According to EAM (force field), Ti3Ag (Pm-3n, #223) (-3% equibiaxial strain in (001), other strain components zero) has a strain-induced change in total energy of 27.20 meV/atom and a mean in-plane normal stress in the tension-positive convention of -8.575 GPa. At the HSE06 level, GaAl4N3As2 (R3m, #160) shows a formation energy from the elements of -0.73 eV per atom. According to r2SCAN, Na2ZnSnSeTe3 (Cm, #8) (remark: without LO-TO splitting) has an ω_max(Γ) of 216 cm-1. According to HSE06, CaB2Te4 (Cccm, #66) has a computed smallest valence-to-conduction band gap at the same k-point of 0.784 eV. According to PBEsol, TaNi2Cu (I-4m2) has a lowest optical phonon frequency at Γ (imaginary shown as negative) of 163.2 cm-1, a basal-plane ρ_e-ph at 300 K of 47.06 μΩ·cm, a phonon-limited resistivity along the c axis at 300 K of 225.5 μΩ·cm, a λ_ep of 0.907 and an electron mean free path (EMFP) at 300 K of 3.204 nm. At the r2SCAN+D3(BJ) level, Na2LiBrI2 (Cmcm, #63) (remark: doubtful: it includes the strain energy of another functional's geometry) shows an energy relative to the composition-weighted average of Na3BrI2 and Li3BrI2 in their I4/mmm forms of 7.969 meV/atom. At the LDA level, HfTi2S6 (P-31m, #162) shows a volume of 18.4 Å³/atom. At the r2SCAN level, LaSc2Ga3 (P4/mmm) (-1.6% biaxial strain in the (001) plane) shows a cell parameter a of 3.413 angstrom, a cell length c of 10.70 angstrom, a mass density of 5.834 g cm⁻³, an average nearest-neighbor distance of 2.944 angstrom, a shortest Ga–neighbor distance in the first coordination shell of 2.880 angstrom and a longest Ga bond length in the first coordination shell of 3.413 angstrom.